LDA predicts that the tetragonal Sc2HfIn(110) surface (P4/mmm) (slab thickness = 9.2 Å) has a vacuum work function of 3.3 eV.